First-principles data

Task: estimate the r²SCAN+rVV10 result for hexagonal molybdenum phosphide.
Answer: density of states within about 0.2 eV of the Fermi energy 0.367 states/eV per atom, mean Fermi speed 6.475 10⁵ m/s, direction-averaged Drude plasma frequency 5.541 eV, Drude ħω_p (ab-plane component) 5.214 eV, intraband plasma energy for polarisation parallel to the c axis 6.143 eV and orientationally averaged ρλ figure of merit 11.42 10⁻¹⁶ Ω m²

Q: What does PET-MAD-S 1.6 (machine-learned potential) give for monoclinic LiAsSe₂ (C2/m, monoclinic) (initial symmetry P-1)?
A: The ΔEf is -0.6 eV atom⁻¹.